Computed values

formula & space group & system & functional & remark & result \\
\hline
(10-10)-oriented SnAs surface & P63/mmc, no. 194 & t_film = 6.9 Å & r²SCAN+D3(BJ) & - & work function φ 4.8 eV \\
InGeGaTe3 & P3m1, no. 156 & Si(Ga) defect, on 1 of 4 sublattice sites & PBEsol+SOC & doubtful & density of states N(E) averaged over approximately EF ± 0.4 eV 0.364 states/eV per atom \\
Hf3Ta2NbN6 & P3m1, no. 156 & C(N) defect (site 4 of 6), on 1 of 24 sublattice sites & SCAN+rVV10 & doubtful: it includes the strain energy of another functional's geometry & substitution energy 1.6 eV \\
(10-10)-oriented YPtSn surface & P-62m, no. 189 & t_film = 19.3 Å & r2SCAN & - & work function φ 3.3 eV \\
MgCd7Ga & Fmm2, no. 42 & - & HISS & - & calculated VBM–CBM gap 0.0 eV \\
Ca2Cu4PtGe3 & P-4m2, no. 115 & v(Ge)^0 defect (4-fold site), 30-site supercell & r2SCAN & - & mean outward NN displacement Δr around the defect 0.015 Å; largest atomic shift in the host crystal 0.111 Å \\
NbTe4 & C2/c, no. 15 & Co(Nb) defect, on 1 of 6 sublattice sites & r2SCAN & doubtful: the moment doesn't fit the electron count, so bands are partly filled on this k-mesh & total spin moment per cell 3.218 μ_B; maximum atom-resolved spin moment 2.059 μ_B \\
Ti6CuNi & P4/mmm, no. 123 & - & PBEsol & - & calculated VBM–CBM gap 0.0 eV \\
NaCdSbS3 & C2/c, no. 15 & v(S)^0 defect (4-fold site), 24-site supercell & HSE06 & - & calculated largest energy gap near the Fermi level 1.673 eV; calculated HOMO-LUMO gap 1.673 eV \\
(100)-oriented BaZn2AsSb surface & P4/nmm, no. 129 & t_film = 9.7 Å & HSE06 & doubtful: it includes the strain energy of another functional's geometry & surface energy 0.4 J/m^2 \\
(010)-oriented Y2Cu2Ga surface & C2/c, no. 15 & t_film = 8.1 Å & PBEsol & - & surface energy 1.4 J/m^2 \\
(0001)-oriented MgGa2 surface & P63/mmc, no. 194 & t_film = 3.4 Å & HSE06 & doubtful: it includes the strain energy of another functional's geometry & surface energy 1.5 J/m^2 \\